| compound | symmetry | system | theory | remark | A_iso(¹⁷⁷Hf) [MHz] | ¹⁷⁷Hf anisotropic hyperfine parameter b (A∥ = a + 2b) [MHz] |
|---|---|---|---|---|---|---|
| monoclinic HfO2 | P21/c | Nb on Hf's site next to Y on Hf's site, charge -1, spin 1/2, about C1 symmetry, nucleus: Hf with 7 O at 2.06 to 2.25 Å, 3.44 Å from the atom with the most spin | r2SCAN on HSE06 geometries | hardly checked against measurements for such a metal; the isotropic part lacks core polarization | 8.32 | -0.20 |